[r2SCAN+rVV10//rev-vdW-DF2] decomposition of N2O* into N2* and O* over Ru(0001) with MeCp preadsorbed at 1.9 × 10¹⁴ cm⁻², surface cell area 1.59 nm² (remark: the same calculation in rev-vdW-DF2 missed its lab check on clean surfaces' barriers; the clean surface's value is doubtful; the clean surface's cell may differ in width): ΔEa,app (covered − clean), with gas-phase reference states = 0.05 eV